Computed values

Formula & Space group & Functional & Unscreened intraband plasma energy [eV] & Lowest principal unscreened plasma frequency [eV] & Position of the lowest plasmon resonance [eV] & Negative of the ratio of the real to the imaginary part of the permittivity at 633 nm & Solar-weighted absorptance of an optically thick sample [%] & Visible light transmittance of a 10 nm film [%] \\
\hline
Au$_8$Ge$_2$Bi & C2/m & r²SCAN & 4.84 & 4.12 & 10.58 & 0.72 & 29 & 22 \\